Computed values

| crystal | space group | method | remark | highest zone-center phonon [cm-1] |
|---|---|---|---|---|
| monoclinic GaCa₂GeAs | P2₁/m, No. 11 | GGA-PBEsol | without LO-TO splitting | 284 |
| tetragonal CuCoTi₆ | I4/mmm, No. 139 | PET-OMat-S (machine-learned potential) | without LO-TO splitting | 271 |